hcp elemental silver (space group P6₃/mmc) | r2SCAN | bulk modulus 102 GPa [experimental value: Ag (fcc, Fm-3m): bulk modulus = 100 GPa]
PdPtAuZn (space group P4/mmm), 1 + 1 superlattice | HSE06 | bulk modulus 170 GPa
Mn-Fe-Ni compound Mn₂FeNi (space group Cmmm) | PET-OMat-S (machine-learned potential) | bulk modulus 112 GPa
BaCaSTe (space group P21/m) | PET-OMAD-S (machine-learned potential) | bulk modulus 42 GPa
SnZrS₂TeSe (space group Cc), superlattice period 1 + 1 | SevenNet-l3i5 (machine-learned potential) | bulk modulus 29 GPa
scandium indium aluminum nitride Sc₂InAlN₄ (space group Pm) | GAM | bulk modulus 134 GPa
IrCo2Ni2 (space group P4/m), 1 + 1 superlattice | SevenNet-l3i5 (machine-learned potential) | bulk modulus 240 GPa
BaSrCa4SeTe5 (space group C2/m), 2 + 2 superlattice | PET-OMAD-S+D3(BJ) (machine-learned potential) | bulk modulus 42 GPa
Al₂Zr₆BC (space group Fm3̄m), superlattice period 1 + 1 | PET-OMat-S (machine-learned potential) | bulk modulus 125 GPa
TiNbAl2 (space group P4/mmm), 3 + 3 superlattice | HSE06 | bulk modulus 140 GPa
AgInSTe (space group R3m) | MACE-MPA-0 (machine-learned potential) | bulk modulus 43 GPa
Y-Lu compound YLu (space group P3̄m1), superlattice period 2 + 2 | SevenNet-0 (machine-learned potential) (remark: doubtful: it relaxed to a cell whose proportions differ from the given one's by over 8%) | bulk modulus 45 GPa
Ta-Mo-Cu-Ni compound TaMoCu₃Ni₃ (space group P6̄m2), superlattice period 1 + 1 | MACE-MPA-0 (machine-learned potential) | bulk modulus 176 GPa
Ag-Rh-Co compound AgRhCo (space group Pmm2) | PET-OMat-S (machine-learned potential) | bulk modulus 122 GPa
ordered Ba₀.₅Sr₀.₅O (space group P6̄m2), superlattice period 3 + 3 | rigid-ion Morse (force field) | bulk modulus 63 GPa
IrFe2Co2Ni (space group P2), 1 + 1 superlattice | PET-OMat-S (machine-learned potential) | bulk modulus 132 GPa